Computed values

crystal & space group & functional & mean distance from the S site to its 2 nearest neighbours [Å] \\
\hline
CsGaS2 & C2 & r²SCAN & 2.289 \\
SnS2 & P2_1 & r²SCAN & 2.417 \\
BaSn2S3 & C2/c & r²SCAN & 2.574 \\